Calculated properties

Q: What does transition-state theory on ωB97M-V//r2SCAN+rVV10 give for the reaction N-H* + HfI4 → N-HfI3* + HI on β-Si3N4(0001) with 6.0 OH/nm² and 6.0 NH/nm² (1.50 nm² surface unit cell, gas-phase pressure of 10 Pa) (remark: r2SCAN+rVV10 missed its lab check on sticking probabilities; includes a surface proton's move; other bonds change too; the saddle may be that of another motion; the slab has a lower form; with estimated vibrations)?
A: The log10(r_net / s⁻¹) per site at 150 °C, competing reactions neglected is -16.0, the log10(r_net / s⁻¹) per site at 250 °C, competing reactions neglected is -10.4, the log10(r_net / s⁻¹) per site at 350 °C, competing reactions neglected is -7.0 and the log10(r_net / s⁻¹) per site at 450 °C, competing reactions neglected is -6.0.

Task: estimate the transition-state theory on optB88-vdW//r2SCAN+rVV10 result for the reaction OH* + MeSO3H → O3SMe* + H2O (MeSO3H = methanesulfonic acid) on a-Al2O3 with an OH site density of 7.2 sites/nm² (1.11 nm² surface unit cell, gas-phase pressure of 10 Pa) (remark: r2SCAN+rVV10 missed its lab check on sticking probabilities; an upper limit; no saddle was found; one patch of a glass that a learned potential made; the slab has a lower form; with estimated vibrations).
Answer: log10(r_net / s⁻¹) per site at 150 °C, competing reactions neglected 4.4, log10(r_net / s⁻¹) per site at 250 °C, competing reactions neglected 4.2, log10(r_net / s⁻¹) per site at 350 °C, competing reactions neglected 4.0 and log10(r_net / s⁻¹) per site at 450 °C, competing reactions neglected 3.8

Task: estimate the transition-state theory on r2SCAN+rVV10 result for the reaction O-H* + Mo(NtBu)2(NMe2)2 → O-Mo(NtBu)2(NMe2)* + HNMe2 (Mo(NtBu)2(NMe2)2 = bis(tert-butylimido)bis(dimethylamido)molybdenum) at a full inhibitor layer of bis(dimethylamino)dimethylsilane (bound by SiMe2(NMe2)2 + H* → SiC4H12N* + C2H7N; 2.1 per nm²), less one molecule per cell, on amorphous SiO2 with 4.1 OH per nm² (1.45 nm² cell, gas at 10 Pa) (remark: not checked against measurements; from a constrained structure, not a true saddle; one patch of a glass that a learned potential made; the reference layer relaxed to a lower form; the slab has a lower form; with estimated vibrations).
Answer: log10(r_net / s⁻¹) per site at 150 °C, competing reactions neglected -2.7, log10(r_net / s⁻¹) per site at 250 °C, competing reactions neglected -3.7 and log10(r_net / s⁻¹) per site at 350 °C, competing reactions neglected -4.4

Task: estimate the transition-state theory on HSE06-D3(BJ)//r2SCAN+rVV10 result for the reaction O-H* + MoO2Cl2 → O-MoO2Cl* + HCl at a full inhibitor layer of acetic acid (bound by AcOH + OH* → C2H3O2* + H2O; 3.4 per nm²) on amorphous WO3 surface bearing 4.1 OH groups per square nanometer, a model of the native oxide on W metal (1.46 nm² surface unit cell, gas-phase pressure of 10 Pa) (remark: not checked against measurements; an unconfirmed saddle; one patch of a glass that a learned potential made; with estimated vibrations).
Answer: log10(r_net / s⁻¹) per site at 250 °C, competing reactions neglected -7.3, log10(r_net / s⁻¹) per site at 400 °C, competing reactions neglected -5.9 and log10(r_net / s⁻¹) per site at 550 °C, competing reactions neglected -4.9

Q: What does transition-state theory on r2SCAN+rVV10 give for the reaction AlMe2(OiPr) → AlMe(OiPr)* + Me* (AlMe2(OiPr) = isopropoxodimethylaluminium) at a full inhibitor layer of butanethiol (bound by BuSH → C4H9S* + ½ H2; 5.7 per nm²) on bare Ru(0001) (1.57 nm² cell, gas at 10 Pa) (remark: not checked against measurements; an unconfirmed saddle; the inhibitors move aside, over an unknown barrier; the product can fall back, so it assumes a further step that takes 1 s; with estimated vibrations)?
A: The log10(r_net / s⁻¹) per site at 150 °C, competing reactions neglected is -29.8, the log10(r_net / s⁻¹) per site at 250 °C, competing reactions neglected is -27.1 and the log10(r_net / s⁻¹) per site at 350 °C, competing reactions neglected is -25.2.

Q: What does transition-state theory on HSE06-D3(BJ)//r2SCAN+rVV10 give for the reaction Ru(dmbd)(CO)2* + H2 → Ru(dmbd)(CO)2(H2) (which leaves the surface) on a-TiO2 (OH coverage 4.1 nm⁻²) after Ru(dmbd)(CO)3(g) → Ru(dmbd)(CO)2(ads) + CO(g) (1.46 nm² surface unit cell, gas-phase pressure of 10 Pa) (remark: not checked against measurements; one patch of a glass that a learned potential made)?
A: The log10(r_net / s⁻¹) per site at 150 °C, competing reactions neglected is -1.3, the log10(r_net / s⁻¹) per site at 250 °C, competing reactions neglected is -0.3, the log10(r_net / s⁻¹) per site at 350 °C, competing reactions neglected is 0.5 and the log10(r_net / s⁻¹) per site at 450 °C, competing reactions neglected is 1.0.

Q: What does transition-state theory on optB88-vdW//r2SCAN+rVV10 give for the reaction O-H* + Ru(EtCp)2 → O-Ru(EtCp)* + EtCpH (Ru(EtCp)2 = bis(ethylcyclopentadienyl)ruthenium) at a full inhibitor layer of aniline (bound by aniline + OH* → C6H6N* + H2O; 3.6 per nm²) on OH-covered wurtzite CoO(0001) (5.7 bridging OH/nm²) as a model for the native oxide on Co (1.40 nm² surface unit cell, gas-phase pressure of 10 Pa) (remark: not checked against measurements; a higher saddle may lie on the way; an unconfirmed saddle; other bonds change too; this method nearly closes the oxide's gap; with estimated vibrations)?
A: The log10(r_net / s⁻¹) per site at 150 °C, competing reactions neglected is -24.5, the log10(r_net / s⁻¹) per site at 250 °C, competing reactions neglected is -20.0 and the log10(r_net / s⁻¹) per site at 350 °C, competing reactions neglected is -17.0.

Task: estimate the transition-state theory on r2SCAN+rVV10 result for the reaction [C6H6N]* + Ru(EtCp)2 → EtCp* + [C6H6N]Ru(EtCp) (Ru(EtCp)2 = bis(ethylcyclopentadienyl)ruthenium) at a full inhibitor layer of aniline (bound by aniline + OH* → C6H6N* + H2O; 4.2 per nm²) on amorphous HfO2 with 6.7 OH per nm² (1.19 nm² cell, gas at 10 Pa) (remark: not checked against measurements; from a constrained structure, not a true saddle; one patch of a glass that a learned potential made; the final products' energy is unknown; with estimated vibrations).
Answer: log10(r_net / s⁻¹) per site at 150 °C, competing reactions neglected -61.9, log10(r_net / s⁻¹) per site at 250 °C, competing reactions neglected -50.4 and log10(r_net / s⁻¹) per site at 350 °C, competing reactions neglected -42.6

Q: What does transition-state theory on optB88-vdW//r2SCAN+rVV10 give for the reaction MoCl5 → MoCl5* (between the inhibitors) at a full inhibitor layer of butylamine (bound by BuNH2 → C4H10N* + ½ H2; 6.1 per nm²), less one molecule per cell, on clean (110) facet of W (1.48 nm² surface unit cell, gas-phase pressure of 10 Pa) (remark: not checked against measurements; from a constrained structure, not a true saddle; the adsorbed precursor is ionized, so this holds only at about one per cell; the top may be a constrained point on the way into the layer; with estimated vibrations)?
A: The log10(r_net / s⁻¹) per site at 250 °C, competing reactions neglected is 3.4, the log10(r_net / s⁻¹) per site at 400 °C, competing reactions neglected is 3.2 and the log10(r_net / s⁻¹) per site at 550 °C, competing reactions neglected is 0.2.

Q: What does transition-state theory on optB88-vdW//r2SCAN+rVV10 give for the reaction Hf(NMe2)4 → C8H23HfN4* + H* (by C-H scission; Hf(NMe2)4 = tetrakis(dimethylamido)hafnium) at a full inhibitor layer of benzotriazole (bound by benzotriazole → C6H4N3* + ½ H2; 4.7 per nm²) on clean (111) facet of Cu (1.48 nm² surface unit cell, gas-phase pressure of 10 Pa) (remark: not checked against measurements; a surface atom is drawn up, over an unknown barrier; from a constrained structure, not a true saddle; the final products' energy is unknown; with estimated vibrations)?
A: The log10(r_net / s⁻¹) per site at 150 °C, competing reactions neglected is -37.9, the log10(r_net / s⁻¹) per site at 250 °C, competing reactions neglected is -31.7 and the log10(r_net / s⁻¹) per site at 350 °C, competing reactions neglected is -27.5.

Q: What does transition-state theory on optB88-vdW//r2SCAN+rVV10 give for the reaction Ru(EtCp)(dmpd) → Ru(EtCp)* + dmpd* (Ru(EtCp)(dmpd) = (2,4-dimethylpentadienyl)(ethylcyclopentadienyl)ruthenium) at a full inhibitor layer of butanethiol (bound by BuSH → C4H9S* + ½ H2; 5.6 per nm²) on bare TiN(100) (1.78 nm² cell, gas at 10 Pa) (remark: not checked against measurements; a surface atom is drawn up, over an unknown barrier; from a constrained structure, not a true saddle; its electronic state is in doubt; the final products' energy is unknown; the inhibitors move aside, over an unknown barrier; the reference layer relaxed to a lower form; the top may be a constrained point on the way into the layer; with estimated vibrations)?
A: The log10(r_net / s⁻¹) per site at 150 °C, competing reactions neglected is -92.5, the log10(r_net / s⁻¹) per site at 250 °C, competing reactions neglected is -75.1 and the log10(r_net / s⁻¹) per site at 350 °C, competing reactions neglected is -63.2.

Task: estimate the transition-state theory on optB88-vdW//r2SCAN+rVV10 result for the reaction MoOF4 → MoOF3* + F* on bare Pt(111) (1.07 nm² cell, gas at 10 Pa) (remark: r2SCAN+rVV10 missed its lab check on sticking probabilities; its electronic state is in doubt; the product can fall back, so it assumes a further step that takes 1 s; the product is barely a minimum).
Answer: log10(r_net / s⁻¹) per site at 150 °C, competing reactions neglected -17.0, log10(r_net / s⁻¹) per site at 250 °C, competing reactions neglected -16.0, log10(r_net / s⁻¹) per site at 350 °C, competing reactions neglected -15.4 and log10(r_net / s⁻¹) per site at 450 °C, competing reactions neglected -14.9

Task: estimate the transition-state theory on optB88-vdW//r2SCAN+rVV10 result for the reaction [C8H17S]* + MoCl5 → Cl* + [C8H17S]MoCl4* at a full inhibitor layer of 1-octanethiol (bound by OctSH → C8H17S* + ½ H2; 5.9 per nm²), less one molecule per cell, on clean (110) facet of Mo (1.54 nm² surface unit cell, gas-phase pressure of 10 Pa) (remark: not checked against measurements; each molecule is taken to wait as the bound ion; from a constrained structure, not a true saddle; the adsorbed precursor is ionized, so this holds only at about one per cell; the rate leaves out the wait in a deeper state, so may be far too fast; the reference layer relaxed to a lower form; the top may be a constrained point on the way into the layer; with estimated vibrations).
Answer: log10(r_net / s⁻¹) per site at 250 °C, competing reactions neglected 0.4, log10(r_net / s⁻¹) per site at 400 °C, competing reactions neglected 0.3 and log10(r_net / s⁻¹) per site at 550 °C, competing reactions neglected 0.1

Q: What does transition-state theory on HSE06-D3(BJ)//r2SCAN+rVV10 give for the reaction Mo(MeCp)(CO)2(NO) → Mo(CO)2(NO)* + MeCp* (opening one of the surface's Si-Si bonds; Mo(MeCp)(CO)2(NO) = dicarbonyl(methylcyclopentadienyl)(nitrosyl)molybdenum) on H-terminated Si(100)-(2×1), one H per surface dimer atom (1.18 nm² surface unit cell, gas-phase pressure of 10 Pa) (remark: r2SCAN+rVV10 missed its lab check on sticking probabilities; a lower path may exist; the product can fall back, so it assumes a further step that takes 1 s; with estimated vibrations)?
A: The log10(r_net / s⁻¹) per site at 150 °C, competing reactions neglected is -31.8, the log10(r_net / s⁻¹) per site at 250 °C, competing reactions neglected is -28.4, the log10(r_net / s⁻¹) per site at 350 °C, competing reactions neglected is -26.1 and the log10(r_net / s⁻¹) per site at 450 °C, competing reactions neglected is -24.4.

Task: estimate the transition-state theory on optB88-vdW//r2SCAN+rVV10 result for the reaction Ru(EtCp)2 → C14H17Ru* + H* (by C-H scission; Ru(EtCp)2 = bis(ethylcyclopentadienyl)ruthenium) at a full inhibitor layer of aniline (bound by aniline → C6H6N* + ½ H2; 2.0 per nm²) on clean (0001) facet of Co (1.47 nm² surface unit cell, gas-phase pressure of 10 Pa) (remark: not checked against measurements; assumes that the H is carried off; the inhibitors move aside, over an unknown barrier; with estimated vibrations).
Answer: log10(r_net / s⁻¹) per site at 150 °C, competing reactions neglected -0.6, log10(r_net / s⁻¹) per site at 250 °C, competing reactions neglected -0.5 and log10(r_net / s⁻¹) per site at 350 °C, competing reactions neglected -0.6

Q: What does transition-state theory on r2SCAN+rVV10 give for the reaction [C4H9S]* + MoO2Cl2 → Cl* + [C4H9S]MoO2Cl at a full inhibitor layer of butanethiol (bound by BuSH + OH* → C4H9S* + H2O; 3.1 per nm²) on a-Ta2O5 with an OH site density of 4.7 sites/nm² (1.27 nm² surface unit cell, gas-phase pressure of 10 Pa) (remark: not checked against measurements; an unconfirmed saddle; one patch of a glass that a learned potential made; the slab has a lower form; with estimated vibrations)?
A: The log10(r_net / s⁻¹) per site at 250 °C, competing reactions neglected is 2.6, the log10(r_net / s⁻¹) per site at 400 °C, competing reactions neglected is 1.7 and the log10(r_net / s⁻¹) per site at 550 °C, competing reactions neglected is 1.1.